- MgHf₂Au₃ [P4/mmm], external pressure of 2.5 GPa: HSE06 hybrid DFT lowest zone-center optical phonon frequency (negative if imaginary) 52.85 cm-1
- CdHgZn₄S₄Se₂ [Cm]: r2SCAN meta-GGA conduction-band effective mass 0.14 m0
- Tl2Te [C2/m], on the lattice of In2Te: DFT (PBEsol) density of states N(E) averaged over approximately EF ± 0.2 eV 0.265 states/eV per atom
- W₂CrSe₄Te₂ [P3m1], uniaxially strained by -1.2% along [0001]: r2SCAN+rVV10 (remark: not the ground state; doubtful) average volume per atom 22.1 Å³ per atom